Simulation summary

| crystal | case | functional | remark | electronic energy of the third intermediate (an adduct) with respect to the isolated reactants [kJ/mol] | electronic energy of TS4 relative to separated reactants, 2 H transfers [kJ/mol] | E(TS5) − E(separated reactants), H transfer [kJ/mol] | electronic energy of adduct intermediate I5 measured from the separated-reactant limit [kJ/mol] | electronic energy of the sixth transition state relative to the separated reactants (H transfer) [kJ/mol] |
|---|---|---|---|---|---|---|---|---|
| H3O⁺-assisted cleavage of the Si–N bond of Si(NH2)3-NHSi(OH)3 (a Si3N4 model cluster) by HF in water | with 3 extra water molecules treated explicitly, 1 mol L⁻¹ preassembled etchant, via an associative pathway | ωB97M-V/SMD//B3LYP-D4 | this method missed its lab check | -192.4 | -184.9 | -210.6 | -254.3 | -223.1 |